InGa2P2As (space group I-4m2) (at 0.5 GPa) was studied in PET-MAD-S 1.6 (machine-learned potential), where its volume equals 22.7 Å³ per atom. YInO3 (space group Pnma) (at 3 GPa) was studied in r2SCAN, where its lowest optical phonon at the zone centre (negative if imaginary) equals 36.23 cm⁻¹, its mean electronic relative permittivity equals 4.207 and its long-wavelength refractive index (mean over directions) equals 2.051.